First-principles data

## Pbcn ZrO₂ (100) slab in vacuum (6 cation layers), hkl relative to a 5.0 Å × 5.6 Å × 5.2 Å cell, unpassivated
HSE06 on r²SCAN+rVV10 geometries results
remark: not checked against measurements; the Pbcn crystal isn't quite a minimum; it may have no barrier to the lower form; only metastable
surface energy γ (mean of both faces): 2.1 J/m2
energy difference E − Em (m: bulk monoclinic P21/c phase): 733.0 meV per cation
magnitude of the vacuum-level step across the film: 0.00 eV

## Pbcn TiO₂ (100) slab model (α-PbO₂ prototype, 4 cation layers, no substrate), hkl relative to a 4.5 Å × 5.5 Å × 4.9 Å cell, unpassivated
LDA on r²SCAN+rVV10 geometries results
remark: not checked against measurements
surface energy γ (mean of both faces): 1.5 J/m2
magnitude of the vacuum-level step across the film: 0.00 eV